First-principles data

a free-standing Hf0.5Zr0.5O2 slab (parent phase: polar orthorhombic Pca21, orientation: (101), cation layers: 8) (polar axis along c, alternating Hf and Zr planes, clean surfaces) was studied in r²SCAN+rVV10 (remark: not checked against measurements; the k-mesh can miss a band edge), where its electron affinity E_vac − E_C (bulk E_C, surface with positive bound polarization charge) equals 1.10 eV and its χ (bulk CBM, P⁻ surface) equals 3.22 eV.

Within PBEsol, AlN (wurtzite), Ca content 12.5% and Ge content 12.5% of cation sites (single-domain, fully relaxed Al36Ca6Ge6N48 supercell, one special quasi-random structure) (remark: not checked against measurements) is found to have a piezoelectric tensor element e33 of 1.41 C/m², a piezoelectric tensor element e31 of -0.56 C/m², a piezoelectric tensor element e15 of -0.38 C/m² and an effective e31 of a clamped film of -1.06 C/m².

Within rev-vdW-DF2, a single Pd adatom on Si(111), with one CH3 on each top Si atom (adsorbed without reacting with the surface) (remark: the same calculation in r2SCAN+rVV10 missed its lab check; may include a change of the surface itself; an atom lies within the surface; a lower structure may have been missed) is found to have an E_bind vs. free atom (> 0 if bound) of 3.05 eV.

Within LAK on r²SCAN geometries, beta-Ga2O3 (C2/m) containing 1.6×10²¹ niobium atoms per cubic centimeter in place of 4.17% of its gallium atoms (neutral impurity under periodic boundary conditions, site surrounded by 6 O, site-symmetry group m (C_s), cell held at the undoped r2SCAN lattice, without spin-orbit coupling) (remark: not checked against measurements; dopant states pin the Fermi level, so the carrier count is an estimate) is found to have a Fermi energy measured from the bottom of the conduction band of 0.592 eV.

Within r2SCAN, iron at the silicon position (Fe(Si)) in alpha-quartz SiO2 (space group P3221) (net magnetization 5 μB (q = -1), 4 μB (q = -2)) (remark: such values missed their lab check) is found to have a spectral width of the emission at T = 0 K (h⁺ capture, initial q = -2) of 0.62 eV.

An O atom (of a hydroxyl; neighbours Ga at 1.90 Å (which has 4 O), Zn at 1.99 Å (4 O); H at 0.966 Å; 0.97 Å from the defect) at interstitial H (charge +1; as a hydroxyl; nearest metals Ga at 2.4 Å, Zn at 2.5 Å, Zn at 2.6 Å, Zn at 3.1 Å and Ga at 3.2 Å) in non-crystalline In–Ga–Zn oxide with [In]:[Ga]:[Zn] = 5:1:3 was studied in r²SCAN with a full core hole (remark: such values missed their lab check; a learned potential made the glass; includes a lasting rearrangement of the glass), where its ΔE_onset (O K-edge XAS, relative to the same atom without the defect) equals 1.53 eV and its shift in the center of gravity of the O K-edge absorption relative to the same atom without the defect equals 0.84 eV.

Within HSE06, a titanium vacancy defect (Vac(Ti)) in anatase (TiO2) (charge 0, spin 1, about C1 symmetry, nucleus: Ti with 6 O at 1.77 to 2.47 Å, 3.36 Å from the atom with the most spin) (remark: the state is in doubt) is found to have an A_iso(⁴⁷Ti) of 0.02 MHz, a ⁴⁷Ti anisotropic hyperfine coupling b (A∥ = a + 2b) of -0.44 MHz, a C_Q(⁴⁷Ti) of 53.1 MHz, a η_EFG of 0.28, a ∫(ρ↑ − ρ↓) dV over the atom's Voronoi cell of 0.004 electrons and a p-projected spin magnetization within the atom's PAW sphere of 0.002 electrons.

Within PBEsol (partly with r²SCAN force constants) + T-matrix and Boltzmann transport, arsenic at the gallium position (As(Ga)) in ZnInGaO4 (space group R3m) (ordered structure, neutral defects, concentration 1 × 10²⁰ cm⁻³, directionally averaged) (remark: the same calculation in r2SCAN missed its lab check; the real, disordered material conducts heat much less well; probably a little high, from the phonon mesh) is found to have a drop in κ_lat at T = 300 K of 26 % and a 300 K thermal resistivity rise due to defects of 15 m K/kW.

Within transition-state theory on rev-vdW-DF2//r²SCAN+rVV10 (no better than guessing on published processes), the initial uptake of tricarbonyl(2,3-dimethylbutadiene)ruthenium after the inhibitor acetic acid (100 Pa; a full layer wherever it stays) on bare Ru(0001) versus methylated amorphous SiO2 (a model of SiOCH), with 2.8 Si-CH3 and 1.4 OH per nm² (10 Pa precursor partial pressure) (remark: this method missed its lab check on sticking probabilities; first steps on ideal surfaces, not a film's selectivity; one patch of a glass that a learned potential made; the slab may have a lower form; this approach missed its lab check on selectivity; uptake on Ru(0001) is rough; uptake on SiOCH may be too high) is found to have a lg of the substrate-to-substrate uptake rate ratio, Ru(0001) divided by SiOCH, T = 150 °C of -11.8, a lg of the substrate-to-substrate uptake rate ratio, Ru(0001) divided by SiOCH, T = 250 °C of -9.8 and a lg of the substrate-to-substrate uptake rate ratio, Ru(0001) divided by SiOCH, T = 350 °C of -8.4.

Within r²SCAN on r²SCAN+rVV10 geometries, one N2 molecule in hydrogenated amorphous carbon (a-C:H, 36 at.% H, C96H54 cell) (at the diffusion bottleneck of one model cell, within a ring of 26 carbon atoms, centred 1.4 Å from the nearest atom of the undistorted glass, with a closest contact of 1.69 Å between N and H) (remark: not checked against measurements; the glass is a bond-switching model; for the intact gas, which may also react with the glass) is found to have an activation energy of permeability (peak of the lowest-barrier path across the glass, gas-phase reference) of 2.55 eV and an activation energy for diffusion, from the most stable site to the top of the easiest path through the glass of 2.59 eV.

Zinc at the lanthanum position (Zn(La)) in hexagonal La2O3 (space group P-3m1) (net magnetization 2 μB (q = +1), 1 μB (q = 0)) was studied in DD-r²SCAN + one-dimensional multiphonon theory with HSE06 coupling (remark: the same atoms are lower as another defect; the host also self-traps holes; from an extrapolated curve; such values missed their lab check badly, and real capture can be far faster), where its hole capture cross-section σ_p at 300 K via direct multiphonon emission, defect charge q = 0 before capture equals 3.2e-15 cm².

Within optB88-vdW//rev-vdW-DF2, the reaction CCHCHCHCHCC* + O* → CCHCHCCHCC* + OH* on the Ru(10-15) surface (remark: the same calculation in rev-vdW-DF2 missed its lab check; the barrier may be far too high, as the path may not begin at the reactant's lowest pose) is found to have an activation barrier from reactants adsorbed at infinite separation of 1.67 eV.

The reaction [C5H7O2]* + Mo(NMe2)4 → NMe2* + [C5H7O2]Mo(NMe2)3* (Mo(NMe2)4 = tetrakis(dimethylamido)molybdenum) at a full inhibitor layer of acetylacetone (enol) (bound by Hacac → C5H7O2* + ½ H2; 3.3 per nm²), less one molecule per cell, on bare Mo(110) surface (1.54 nm² surface unit cell) was studied in r²SCAN+rVV10 (remark: an unconfirmed saddle; the reference layer relaxed to a lower form), where its d_TS(Mo–O), reacting atoms equals 2.20 angstrom, its shorter of the two reacting Mo-N distances at the TS equals 2.55 angstrom and its longer of the two reacting Mo-N distances at the TS equals 2.71 angstrom.

Within harmonic transition-state theory on optB88-vdW//rev-vdW-DF2, the dissociation of adsorbed CH2 into adsorbed CH and H on W(110) (remark: the same calculation in rev-vdW-DF2 missed its lab check on barriers) is found to have a log10 k_fwd (s⁻¹) at 200 °C of 11.4, a log10 k_fwd (s⁻¹) at 300 °C of 11.7, a log10 k_fwd (s⁻¹) at 400 °C of 11.9 and a log10 of the reverse reaction rate per site in s⁻¹ at unit coverages and 300 °C of 3.7.

Within optB88-vdW//rev-vdW-DF2, the decomposition of chemisorbed or physisorbed AlBrCl2 to surface-bound AlBrCl and Cl on Al/Sc-terminated Al3Sc(111) (remark: this method puts whole depositions too far uphill) is found to have a ΔE of reaction with adsorbates at infinite separation of -0.10 eV.

Within rev-vdW-DF2, Al(CH3)3 on Al/Ni-terminated NiAl(110) with 7.5 preadsorbed Cl atoms/nm² (0.94 nm² surface supercell) (remark: this method missed its lab check on clean surfaces; it binds differently on the clean surface) is found to have a change in E_ads with respect to the pristine surface (positive = less strongly bound) of 0.34 eV.

Within harmonic transition-state theory on RPBE//rev-vdW-DF2, the reaction Ir(MeCp)* + H* → Ir* + MeCpH* on Ir(111) (MeCpH: 1-methylcyclopentadiene) (remark: the saddle is only one stage's, and another may be higher; a much lower path may exist; DFT didn't follow the whole path) is found to have a log10 of the forward rate constant in s⁻¹ at 200 °C, per site at unit coverages of -14.3, a log10 of the forward rate constant in s⁻¹ at 300 °C, per site at unit coverages of -9.9, a log10 of the forward rate constant in s⁻¹ at 400 °C, per site at unit coverages of -6.8 and a log10 of the reverse reaction rate per site in s⁻¹ at unit coverages and 300 °C of 7.8.

Sb_2 on TiN(111) whose next N layer is fully replaced by NH (most stable structure located, not reacted with the substrate) was studied in PBEsol (remark: the same calculation in r2SCAN+rVV10 missed its lab check; an idealized termination), where its energy gain per atom on clustering of isolated adatoms (positive if clustering is favorable) equals 1.59 eV, its dissociation energy for loss of one atom as an isolated adatom equals 3.18 eV and its energy released per atom on forming the adsorbed cluster from free gas-phase atoms (positive if exothermic) equals 1.95 eV.

the isolated neutral P–Co diatomic system (best candidate found for the electronic ground state) was studied in scalar-relativistic r²SCAN, where its HOMO energy at 0.5 Å equals -4.85 eV, its HOMO energy at 0.6 Å equals -5.56 eV, its HOMO energy at 0.7 Å equals -4.53 eV, its HOMO energy at 0.8 Å equals -5.28 eV, its HOMO energy at 0.9 Å equals -4.82 eV and its HOMO energy at 1 Å equals -4.48 eV.

layered hexagonal AlN (layers constrained to be planar) with 16.7% of all cations replaced by Sc, exclusively in alternate basal planes (Al40Sc8N48 supercell, cell shape and volume relaxed to zero stress) was studied in r²SCAN+rVV10, where its ECN(Al) equals 4.6, its d_mean(Al), bond length equals 1.966 angstrom, its ECN(Sc) equals 4.9, its d_mean(Sc), bond length equals 2.075 angstrom, its ECN(N) equals 4.6 and its d_mean(N), bond length equals 1.981 angstrom.

Within LC-ωPBE-D3(BJ)/SMD//B3LYP-D4 with no outer waters, the aqueous conversion of [Zn(OH)(H2O)5]⁺ (octahedral, singlet) to [Zn(OH)(H2O)3]⁺ (tetrahedral, singlet) (balanced by liquid water) (remark: not checked against measurements) is found to have a ΔG° at 25 °C of -9.9 kJ mol⁻¹.

One H2O molecule in amorphous HfSiO4 (at one cell's bottleneck, centred 1.93 Å from the nearest atom of the undisturbed glass, closest contact H to O 1.71 Å) was studied in PBE0-D3(BJ) on r²SCAN+rVV10 geometries (remark: not checked against measurements; a learned potential made the glass; for the intact gas, which may also react with the glass; the gas only turns or shifts at the saddle; the barrier is only a lower bound for its path), where its activation energy of permeability (peak of the lowest-barrier path across the glass, gas-phase reference) equals 0.80 eV and its activation energy for diffusion, from the most stable site to the top of the easiest path through the glass equals 2.48 eV.

Within CCSD(T)//ωB97X-D3(BJ), the gas-phase DI channel e⁻ + FeOBr → 2e⁻ + FeO⁺ + Br (remark: not checked against measurements; some of this molecule's thresholds have a large triples correction) is found to have a reaction threshold energy from thermochemistry at 0 K of 12.07 eV.

Al2NiSc (space group Cmcm) (monocrystalline with (101) top facet, current flow along [10-1], zero surface specularity) was studied in r²SCAN + a Boltzmann size-effect model (remark: not checked against measurements; its bulk resistivity comes from a calculation that missed its lab check), where its ρ_film (5 nm, 295 K) equals 46.8 micro-ohm cm, its ρ_film (10 nm, 295 K) equals 34.6 micro-ohm cm and its ρ_film (20 nm, 295 K) equals 27.8 micro-ohm cm.

Within HSE06, wurtzite AlN in which Be replaces 4.17% of the cations and O replaces 4.17% of the anions (single-domain, fully relaxed Al46Be2N46O2 supercell, one special quasi-random structure) (remark: not checked against measurements) is found to have an elastic stiffness coefficient c11 (Voigt notation) of 391 GPa, an elastic stiffness coefficient c12 (Voigt notation) of 134 GPa, an elastic stiffness coefficient c13 (Voigt notation) of 107 GPa, an elastic stiffness coefficient c33 (Voigt notation) of 376 GPa and an elastic stiffness coefficient c44 (Voigt notation) of 120 GPa.

An F atom (bonded to Hf; accepting an H bond from O; one of 3 alike) of intact adsorbed HfF4 on 4H-SiC(0001), with one OH on each top Si atom (coverage 1.02 per nm²) was studied in r²SCAN+rVV10 (remark: an idealized termination), where its d_F-Hf equals 1.97 angstrom, its H-bond distance as acceptor, measured to the H on the donor O equals 1.63 angstrom and its vertical position with respect to the top non-H surface atom prior to adsorption equals 1.9 angstrom.

Arsenic at the aluminum position (As(Al)) in MgAl2O4 spinel (each chemical potential set to the energy per atom of the pure element) was studied in r²SCAN with HSE06 band edges (remark: not checked against measurements), where its E_form (E_F at midgap) equals 7.52 eV and its favored charge state for the Fermi level at the gap center equals 0.00 e.

Within ωB97X-D3(BJ), gaseous MoF3 (name: molybdenum trifluoride) is found to have a centre-to-ligand Mo–F distance of 1.857 angstrom and a fluorine–molybdenum–fluorine angle of 120 °.

Within RPBE + harmonic transition-state theory on rescaled rev-vdW-DF2 geometries and vibrations, C diffusion into the Co/Si-terminated CoSi2(110) surface (1.2 × 10¹⁴ C atoms/cm², from the preferred adsorption site to the preferred site up to 2.15 Å below the surface) (remark: not checked against measurements; a lower route may have been missed) is found to have a base-10 logarithm of the rate constant in s⁻¹ at 200 °C of 4.6, a base-10 logarithm of the rate constant in s⁻¹ at 300 °C of 6.1 and a base-10 logarithm of the rate constant in s⁻¹ at 400 °C of 7.2.

Within PBE0-D3(BJ), the gas-phase reaction ScI → Sc + I (remark: a ground state's spin is unsure) is found to have an interatomic distance from scandium to the iodine atom of the leaving ligand in the reactant of 2.637 angstrom, a total Wiberg-Mayer bond order to the leaving ligand of 1.03, a relaxed stretching force constant of the bond being broken of 135 N/m, a Bader charge of the leaving ligand in the reactant of -0.68 e and a vertical bond dissociation energy, electronic energy only of 334 kJ mol⁻¹.

Se adatom on freestanding monolayer 1T-SnSe2 was studied in HSE06 (remark: not checked against measurements), where its binding energy of the free neutral atom to the sheet (positive if bound) equals 1.54 eV.

the gas-phase reaction SiH3N(CH3)2 → HN(CH3)2 + SiH2 was studied in ωB97M(2)//PBE0-D3(BJ) (remark: the same calculation in ωB97M-V missed its lab check on main-group barriers), where its ΔH‡(298 K), single step equals 279.3 kJ mol⁻¹.